Formula	Symmetry	Case	Method	Phonon frequency below which 50% of the heat is carried [cm⁻¹]	Phonon frequency below which 90% of the heat is carried [cm⁻¹]
Ca$_{3}$Sc$_{2}$Si$_{3}$O$_{12}$	#230	at 300 K	r2SCAN meta-GGA	69	219